First-principles data

Q: What does DFT (r2SCAN) give for Rh2VSn (I4/mmm, tetragonal)?
A: The μ_spin(V) is 1.80 μB.